Computed values

We ran WC on HgGeH6 [Fm-3m] (remark: without LO-TO splitting) and found that its ω$_{max}$(Γ) is 1476 cm^-1.